DFT results

hybrid DFT (HSE06) run on tetragonal Ga8RuU2 (P4/mmm, No. 123), uniaxial strain ∥ [001]: +2.4%, transverse dimensions constant (remark: not the ground state; doubtful) finished: net magnetic moment μ = 0.50 μB/atom
r²SCAN50 run on elpasolite TbKCs2Cl6 finished: net magnetic moment μ = 0.60 μB/atom
DFT (PBEsol) run on W3Cr3C2N4 (P3m1), on the lattice of Nb3Cr3C2N4 finished: net magnetic moment μ = 0.49 μB/atom
DFT-LDA run on tetragonal PtCo2Mo (I4/mmm, No. 139), external pressure of 2.5 GPa finished: net magnetic moment μ = 0.00 μB/atom